Simulation summary

Crystal & Symmetry & System & Functional & Remark & Result \\
\hline
diamond-cubic Ge & Fd-3m & In on Ge's site next to a vacancy of Ge, at the measured lattice, charge -3, atom: In with 6 Ge at 2.82 to 2.83 Å, part of the defect & r2SCAN & - & ground-state Bader charge of In 0.64 e \\
hexagonal Ta$_{5}$N$_{6}$ & P6$_{3}$/mcm & additional atom of indium, having taken the site of one Ta, which it pushed off & r2SCAN & - & net Bader charge of indium 1.79 e; In magnetic moment 0 Bohr magnetons; V$_{rel}$ 12.8 Å3; minimum In-N distance 2.14 Å \\
bixbyite In$_{2}$O$_{3}$ & - & Ga substitutional on In neighboring a Ti substitutional on In, charge +1, on the In site with 6 O at 2.13 to 2.23 Å & r2SCAN & - & net Bader charge of one indium atom located 4.8 Å from the centre of the defect 1.93 e \\
wurtzite GaN & P63mc & In on Ga's site next to Mg on Ga's site, charge -1, atom: In with 4 N at 2.08 to 2.13 Å, part of the defect & r2SCAN & - & ground-state Bader charge of In 1.53 e \\
interstitial In in amorphous Ru$_{50}$Ti$_{50}$ & - & relaxed from the largest voids, mean over sites & r2SCAN & a learned potential made the glass & Bader partial charge of indium at rest, not at the saddle point -0.22 e; V$_{Bader}$(In) at the energy minimum 18.9 Å3; In magmom, relaxed site 0 Bohr magnetons; separation of the indium atom from its closest neighbor in the relaxed state 2.65 Å \\
uncovered (111) face of rhodium & - & In atom (bonded to 3 Cl, and to 3 Rh of the surface) of intact adsorbed InCl3, coverage 1.01 per nm² & r2SCAN on r2SCAN+rVV10 geometries & at best metastable, as a reacted form is lower & ground-state Bader charge of In 1.13 e; Bader charge on In in the core-hole state, including the charge of the hole 1.17 e; number of electrons gained by the adsorbate on core-hole formation from Bader analysis, which overestimates the charge transfer 0.96 \\
clean C54-TiSi$_{2}$(001) & - & In atom (bonded to Si of the surface) of reacted InCl3 (split into In (on Si) and 3 × Cl (on Ti)), coverage 0.64 per nm² & r2SCAN on r2SCAN+rVV10 geometries & the thin slab distorts; the surface is metastable, as it has a lower form; other products may be lower & ground-state Bader charge of In 0.67 e; Bader charge on In in the core-hole state, including the charge of the hole 0.89 e; number of electrons gained by the adsorbate on core-hole formation from Bader analysis, which overestimates the charge transfer 0.79 \\
low-cristobalite SiO$_{2}$ (101) facet terminated by single silanols at 4.9/nm² & - & In atom (bonded to 2 C and O, and to O of the surface) of intact adsorbed InMe2(OiPr), coverage 0.61 per nm² & r2SCAN on r2SCAN+rVV10 geometries & at best metastable, as a reacted form is lower & ground-state Bader charge of In 1.39 e; Bader charge on In in the core-hole state, including the charge of the hole 1.79 e; number of electrons gained by the adsorbate on core-hole formation from Bader analysis, which overestimates the charge transfer 0.11 \\
cubic AlSc & Pm-3m & vacancy-mediated In diffusion, on Al's site, paired with a vacancy of Al & r2SCAN & - & Bader charge on In in the most stable configuration -1.36 e; In magnetic moment in the lowest-energy configuration 0 Bohr magnetons; relaxation volume in the lowest-energy state 2.9 Å3; shortest In–Sc interatomic distance in the most stable configuration 2.95 Å; shortest In–Al interatomic distance in the most stable configuration 3.34 Å \\
an extra In atom in amorphous LaAlO3 & - & charge +1, mean over cells' lowest sites & r2SCAN & a learned potential made the glass & Q$_{B}$(In) 0.77 e; total spin magnetic moment 0.0 Bohr magnetons \\